Computed values

rVV10 run on monoclinic SnGe₃TeSe₃ (Pm, No. 6), +2.4% biaxial strain in the (001) plane, other dimensions held finished: average nearest-neighbor distance = 2.675 Å, shortest Te–neighbor distance in the first coordination shell = 2.833 Å, distance from tellurium to the furthest atom in its first coordination sphere = 2.857 Å
GGA-PBE run on orthorhombic Ba₂ScTaO₆ (Amm2, No. 38), +1% uniaxial strain along [010], other dimensions held finished: average nearest-neighbor distance = 2.168 Å, shortest O–neighbor distance in the first coordination shell = 1.951 Å, distance from oxygen to the furthest atom in its first coordination sphere = 2.234 Å
GGA-PBE run on tetragonal Sr₂AlTaO₆ (P4/mmm, No. 123), +2.4% shear strain between [001] and [100] finished: average nearest-neighbor distance = 2.100 Å, shortest Sr–neighbor distance in the first coordination shell = 2.593 Å, distance from strontium to the furthest atom in its first coordination sphere = 3.038 Å
GGA-PBEsol run on trigonal ordered Ga₀.₂₅Al₀.₇₅N (P3m1, No. 156), +1.6% uniaxial strain along [0001], other dimensions held finished: average nearest-neighbor distance = 1.911 Å, shortest Ga–neighbor distance in the first coordination shell = 1.933 Å, distance from gallium to the furthest atom in its first coordination sphere = 1.981 Å
GGA-PBEsol run on orthorhombic Ba₂PbO₄ (Pbam, No. 55), on the lattice of Sr2PbO4 finished: average nearest-neighbor distance = 2.252 Å, ⟨d_NN⟩ (Ba site, 7-fold coordination) = 2.606 Å
GGA-PBEsol run on tetragonal Ti₂Ga₂SnGe (P4mm, No. 99), +1% uniaxial strain along [110], other dimensions held finished: average nearest-neighbor distance = 2.654 Å, shortest Ti–neighbor distance in the first coordination shell = 2.735 Å, distance from titanium to the furthest atom in its first coordination sphere = 2.882 Å
GGA-PBE run on tetragonal NbBi (I4₁md, No. 109), +1.6% biaxial strain in the (001) plane, other dimensions held finished: average nearest-neighbor distance = 2.918 Å, shortest Nb–neighbor distance in the first coordination shell = 2.918 Å, distance from niobium to the furthest atom in its first coordination sphere = 2.934 Å
r²SCAN run on La2Ag4TlCd (P4/mmm), +5.4% shear strain between [001] and [110] finished: average nearest-neighbor distance = 3.026 Å, shortest Ag–neighbor distance in the first coordination shell = 2.979 Å, distance from silver to the furthest atom in its first coordination sphere = 3.791 Å
GGA-PBE run on rhombohedral Co₃PtGeSi₃ (R3, No. 146), +2.4% biaxial strain in the (0001) plane, other dimensions held finished: average nearest-neighbor distance = 2.364 Å, shortest Co–neighbor distance in the first coordination shell = 2.337 Å, distance from cobalt to the furthest atom in its first coordination sphere = 2.918 Å
GGA-PBEsol run on RuCoNiSi6 (P3m1), +4.5% shear strain between [0001] and [1-100] finished: average nearest-neighbor distance = 2.309 Å, shortest Co–neighbor distance in the first coordination shell = 2.262 Å, distance from cobalt to the furthest atom in its first coordination sphere = 2.357 Å
GGA-PBE run on MoTe₂, sheet, +2.4% biaxial strain in its plane finished: average nearest-neighbor distance = 2.747 Å, geometric thickness (center to center of the outermost atoms) = 3.552 Å, shortest Te–neighbor distance in the first coordination shell = 2.747 Å, distance from tellurium to the furthest atom in its first coordination sphere = 2.747 Å
GGA-PBEsol run on trigonal Zn₃HgSeSTe₂ (P3m1, No. 156), on the lattice of Cd3HgSeSTe2 finished: average nearest-neighbor distance = 2.629 Å, ⟨d_NN⟩ (Zn site, 4-fold coordination) = 2.672 Å
GGA-PBEsol run on VMoO₅, sheet, -1% uniaxial strain in its plane, at right angles to a shortest lattice vector finished: average nearest-neighbor distance = 1.713 Å, geometric thickness (center to center of the outermost atoms) = 6.289 Å, shortest Mo–neighbor distance in the first coordination shell = 1.773 Å, distance from molybdenum to the furthest atom in its first coordination sphere = 1.773 Å, in-plane strain perpendicular to the loading direction = -0.097 %
rev-vdW-DF2 run on trigonal Sn₂Si₄C₃Ge₃ (P3m1, No. 156), +1.6% uniaxial strain along [1-100], other dimensions held finished: average nearest-neighbor distance = 2.137 Å, shortest Sn–neighbor distance in the first coordination shell = 2.107 Å, distance from tin to the furthest atom in its first coordination sphere = 2.286 Å
GGA-PBE run on monoclinic Bi₄PO₄Cl (C2/m, No. 12), -3% biaxial strain in the (001) plane, other dimensions held finished: average nearest-neighbor distance = 2.383 Å, shortest Bi–neighbor distance in the first coordination shell = 2.218 Å, distance from bismuth to the furthest atom in its first coordination sphere = 2.405 Å
rev-vdW-DF2 run on GeSb₂Se₄, sheet, +3.6% biaxial strain in its plane finished: average nearest-neighbor distance = 2.818 Å, geometric thickness (center to center of the outermost atoms) = 10.15 Å, shortest Se–neighbor distance in the first coordination shell = 2.682 Å, distance from selenium to the furthest atom in its first coordination sphere = 3.033 Å